First-principles data

An O atom (bonded to 3 In and 1 Ga; 3.75 Å from the defect) at an O vacancy (charge +2; the missing O was bonded to 2 In, 1 Ga and 1 Zn; nearest metals Ga at 2.2 Å, Zn at 2.4 Å, In at 2.4 Å, In at 3.0 Å and Zn at 3.4 Å) in InGaZnO4 (amorphous) was studied in HSE06 on r2SCAN geometries (remark: such values missed their lab check; a learned potential made the glass), where its oxygen-17 quadrupolar coupling C_Q equals -2.68 MHz.